DFT results

methylated a-SiO₂ slab modeling SiOCH, bearing 2.8 Si-CH₃ groups and 1.4 OH groups per nm², reaction O-H* + HfCl4 → O-HfCl3* + HCl, 1.45 nm² cell; r2SCAN+rVV10 (remark: this method missed its lab check on barriers; one patch of a glass that a learned potential made; the slab may have a lower form); activation barrier (from the adsorbed state) 0.69 eV; transition-state energy (relative to the separated reactants) -0.29 eV
interstitial H in amorphous InGaZnO4, charge -1, as a hydroxyl whose O is bonded to In at 2.15 Å, Zn at 2.25 Å, In at 2.31 Å, with the next O 2.1 Å from H; r2SCAN (remark: a learned potential made the glass; this method's wavenumbers just missed their lab check); harmonic O-H stretch wavenumber 3555 cm-1; O-H bond length 0.975 Å; Bader charge of H 0.61 e